DFT results

diamond cubic elemental silicon, Al–Ni complex (Al_Si–Ni_i), charge 0, spin 1/2, about Cs symmetry, nucleus: Si with 4 Si at 2.36 Å, 5.88 Å from the atom with the most spin, mean of 2 alike / DD-PBE0 on HSE06 geometries (remark: the isotropic part lacks core polarization) / ²⁹Si isotropic hf coupling (A_xx + A_yy + A_zz)/3: -9.85 MHz / anisotropic ²⁹Si hyperfine constant b (A∥ = a + 2b): -2.63 MHz